First-principles data

Calculations on aluminium arsenate in F4̄3m with DFT (PBEsol) yield a G_VRH of 30.85 GPa, an isotropic Young's modulus in the Voigt–Reuss–Hill (VRH) scheme of 84.51 GPa, an elastic modulus C11 of 129.4 GPa, an elastic modulus C12 of 97.39 GPa, an elastic modulus C44 of 47.74 GPa and a Poisson's ratio (Voigt–Reuss–Hill average) of 0.370.

With PET-OMat-S (machine-learned potential), we obtain for RbLi2BiBr6 in R-3 a G_VRH of 5.38 GPa, an isotropic Young's modulus in the Voigt–Reuss–Hill (VRH) scheme of 13.88 GPa, an elastic modulus C11 of 24.17 GPa, an elastic modulus C12 of 8.36 GPa, an elastic modulus C13 of 5.39 GPa and an elastic modulus C33 of 15.53 GPa.

With DFT-LDA, we obtain for LaAlSeS in Pm a G_VRH of 42.44 GPa, an isotropic Young's modulus in the Voigt–Reuss–Hill (VRH) scheme of 106.7 GPa, a Poisson's ratio (Voigt–Reuss–Hill average) of 0.257, a polycrystalline longitudinal elastic wave velocity vl of 5.017 km s⁻¹ and a transverse wave speed cT in a polycrystalline solid of 2.870 km s⁻¹.

Calculations on NaAgF₂ in P6₃/mmc with vdW-DF yield a G_VRH of 17.76 GPa, an isotropic Young's modulus in the Voigt–Reuss–Hill (VRH) scheme of 47.29 GPa, an elastic modulus C11 of 64.62 GPa, an elastic modulus C12 of 31.41 GPa and an elastic modulus C13 of 36.87 GPa.

With MACE-MPA-0 (machine-learned potential), we obtain for Ce₃GaN in Pm3̄m a G_VRH of 31.94 GPa, an isotropic Young's modulus in the Voigt–Reuss–Hill (VRH) scheme of 83.18 GPa, an elastic modulus C11 of 128.5 GPa, an elastic modulus C12 of 40.76 GPa, an elastic modulus C44 of 25.78 GPa and a Poisson's ratio (Voigt–Reuss–Hill average) of 0.302.

Calculations on caesium azide in R3̄m with PET-MAD-S 1.6 (machine-learned potential) yield a G_VRH of 2.23 GPa, an isotropic Young's modulus in the Voigt–Reuss–Hill (VRH) scheme of 6.29 GPa, an elastic modulus C11 of 15.84 GPa, an elastic modulus C12 of 5.87 GPa, an elastic modulus C13 of 12.02 GPa and an elastic modulus C33 of 26.57 GPa.

Calculations on CdHg₄Zn₃S₈ in P3m1 with PET-OMat-S (machine-learned potential) yield a G_VRH of 20.28 GPa, an isotropic Young's modulus in the Voigt–Reuss–Hill (VRH) scheme of 54.16 GPa, an elastic modulus C11 of 77.28 GPa, an elastic modulus C12 of 40.75 GPa, an elastic modulus C13 of 39.15 GPa and an elastic modulus C33 of 105.5 GPa.

With rigid-ion Morse (force field), we obtain for NiGeO₃ in R3̄ a G_VRH of 97.31 GPa, an isotropic Young's modulus in the Voigt–Reuss–Hill (VRH) scheme of 251.2 GPa, an elastic modulus C11 of 394.7 GPa, an elastic modulus C12 of 153.1 GPa, an elastic modulus C13 of 98.46 GPa and an elastic modulus C33 of 328.0 GPa.

With DFT (PBEsol), we obtain for Li2YO6I in R-3 a G_VRH of 64.68 GPa, an isotropic Young's modulus in the Voigt–Reuss–Hill (VRH) scheme of 162.4 GPa, an elastic modulus C11 of 197.8 GPa, an elastic modulus C12 of 51.27 GPa and an elastic modulus C13 of 78.42 GPa.

With PET-OMat-S (machine-learned potential), we obtain for CaOs₂As₂ in I4/mmm a G_VRH of 47.29 GPa, an isotropic Young's modulus in the Voigt–Reuss–Hill (VRH) scheme of 118.8 GPa, an elastic modulus C11 of 211.1 GPa, an elastic modulus C12 of 71.00 GPa, an elastic modulus C13 of 49.26 GPa and an elastic modulus C33 of 75.62 GPa.

With PET-OMat-S (machine-learned potential), we obtain for ZrZnIn₂ in P4/mmm a G_VRH of 44.62 GPa, an isotropic Young's modulus in the Voigt–Reuss–Hill (VRH) scheme of 112.9 GPa, an elastic modulus C11 of 132.7 GPa, an elastic modulus C12 of 49.17 GPa, an elastic modulus C13 of 54.95 GPa and an elastic modulus C33 of 139.4 GPa.

Calculations on HfTi2Re in Immm with MACE-MPA-0 (machine-learned potential) yield a G_VRH of 67.34 GPa, an isotropic Young's modulus in the Voigt–Reuss–Hill (VRH) scheme of 177.1 GPa, a Poisson's ratio (Voigt–Reuss–Hill average) of 0.315, a polycrystalline longitudinal elastic wave velocity vl of 4.755 km s⁻¹, a transverse wave speed cT in a polycrystalline solid of 2.471 km s⁻¹ and a θD from elastic constants of 318.1 K.

Calculations on Li₂SnGeS₄ in Cm with SevenNet-l3i5 (machine-learned potential) yield a G_VRH of 12.60 GPa, an isotropic Young's modulus in the Voigt–Reuss–Hill (VRH) scheme of 32.23 GPa, a Poisson's ratio (Voigt–Reuss–Hill average) of 0.279, a polycrystalline longitudinal elastic wave velocity vl of 3.643 km s⁻¹, a transverse wave speed cT in a polycrystalline solid of 2.019 km s⁻¹ and a θD from elastic constants of 237.6 K.

With DFT (PBEsol), we obtain for KNaCu2TeSe in C2/m a G_VRH of 22.02 GPa, an isotropic Young's modulus in the Voigt–Reuss–Hill (VRH) scheme of 55.27 GPa, a maximum zone-centre vibrational frequency of the computational cell of 217.1 1/cm, a mixing enthalpy with respect to P3̄m1 KNaCu₂Te₂ and P3̄m1 KNaCu₂Se₂ of 9.049 meV/atom, a Poisson's ratio (Voigt–Reuss–Hill average) of 0.255 and a polycrystalline longitudinal elastic wave velocity vl of 3.795 km s⁻¹.

With PET-MAD-S 1.6 (machine-learned potential), we obtain for Cd2Zn3Se2Te3 in R3m a G_VRH of 20.13 GPa, an isotropic Young's modulus in the Voigt–Reuss–Hill (VRH) scheme of 52.68 GPa, an elastic modulus C11 of 75.16 GPa, an elastic modulus C12 of 30.90 GPa, an elastic modulus C13 of 28.10 GPa and an elastic modulus C33 of 89.63 GPa.

Calculations on SrSi2 in P63mc with PET-MAD-S 1.6 (machine-learned potential) yield a G_VRH of 37.97 GPa, an isotropic Young's modulus in the Voigt–Reuss–Hill (VRH) scheme of 93.09 GPa, an elastic modulus C11 of 111.5 GPa, an elastic modulus C12 of 38.67 GPa, an elastic modulus C13 of 28.06 GPa and an elastic modulus C33 of 99.19 GPa.

With MACE-MPA-0+D3(BJ) (machine-learned potential), we obtain for BeCdGeO4 in I-4 a G_VRH of 46.64 GPa, an isotropic Young's modulus in the Voigt–Reuss–Hill (VRH) scheme of 120.2 GPa, an elastic modulus C11 of 176.5 GPa, an elastic modulus C12 of 85.44 GPa, an elastic modulus C13 of 70.50 GPa and an elastic modulus C33 of 98.46 GPa.

With DFT (PBEsol), we obtain for Zn₂GeSiAs₄ in I4̄2m a G_VRH of 39.56 GPa, an isotropic Young's modulus in the Voigt–Reuss–Hill (VRH) scheme of 100.2 GPa, an elastic modulus C11 of 106.5 GPa, an elastic modulus C12 of 52.57 GPa, an elastic modulus C13 of 53.27 GPa and an elastic modulus C33 of 111.1 GPa.

With PET-OMat-S (machine-learned potential), we obtain for Ba₂CoIr₃As₄ in C222 a G_VRH of 35.64 GPa, an isotropic Young's modulus in the Voigt–Reuss–Hill (VRH) scheme of 92.33 GPa, a maximum zone-centre vibrational frequency of the computational cell of 244.1 1/cm, a mixing enthalpy with respect to I4/mmm BaIr₂As₂ and I4/mmm BaCo₂As₂ of 5.415 meV/atom, a Poisson's ratio (Voigt–Reuss–Hill average) of 0.295 and a polycrystalline longitudinal elastic wave velocity vl of 3.620 km s⁻¹.

Calculations on La2PtMgN in P4/mmm with PET-OMat-S (machine-learned potential) yield a G_VRH of 39.22 GPa, an isotropic Young's modulus in the Voigt–Reuss–Hill (VRH) scheme of 101.3 GPa, an elastic modulus C11 of 133.1 GPa, an elastic modulus C12 of 57.38 GPa, an elastic modulus C13 of 51.75 GPa and an elastic modulus C33 of 143.5 GPa.

With DFT (PBEsol), we obtain for VInAsF6 in P3 a G_VRH of 5.91 GPa, an isotropic Young's modulus in the Voigt–Reuss–Hill (VRH) scheme of 15.18 GPa, an elastic modulus C11 of 48.07 GPa, an elastic modulus C12 of 25.39 GPa, an elastic modulus C13 of 3.83 GPa and an elastic modulus C33 of 4.85 GPa.

Calculations on In₂Ga₂STe₃ in P3m1 with rVV10 yield a G_VRH of 13.55 GPa, an isotropic Young's modulus in the Voigt–Reuss–Hill (VRH) scheme of 34.80 GPa, an elastic modulus C11 of 60.52 GPa, an elastic modulus C12 of 19.01 GPa, an elastic modulus C13 of 13.27 GPa and an elastic modulus C33 of 37.53 GPa.

With DFT (PBEsol), we obtain for BaSiSe₃ in C2/m a G_VRH of 11.36 GPa, an isotropic Young's modulus in the Voigt–Reuss–Hill (VRH) scheme of 30.20 GPa, a Poisson's ratio (Voigt–Reuss–Hill average) of 0.329, a polycrystalline longitudinal elastic wave velocity vl of 3.044 km s⁻¹ and a transverse wave speed cT in a polycrystalline solid of 1.537 km s⁻¹.

Calculations on Cs₂IrClBr₅ in I4mm with PET-OMat-S (machine-learned potential) yield a G_VRH of 4.81 GPa, an isotropic Young's modulus in the Voigt–Reuss–Hill (VRH) scheme of 12.12 GPa, an elastic modulus C11 of 15.03 GPa, an elastic modulus C12 of 2.97 GPa, an elastic modulus C13 of 6.49 GPa and an elastic modulus C33 of 14.27 GPa.